Mo3N4Ti in P63mc; r²SCAN; volumetric mass density 8.18 g/cm3; E_coh per atom 5.90 eV per atom; DOS at the Fermi level 0.60 per eV per atom
Cu2Se6Sr in Pnnm; r2SCAN+rVV10, for the best-conducting or the mean polarisation (remark: above a zero of ε1 at 1.74 eV that is too damped to count); lowest plasmon energy ħω_p (highest-conductivity or averaged polarization) 16.31 eV
Sb2SeSr4 in I-42d; r2SCAN+rVV10, without spin-orbit coupling; me* 0.45 mₑ
B9C2N9 in P1; rev-vdW-DF2; formation energy -1.2 eV per atom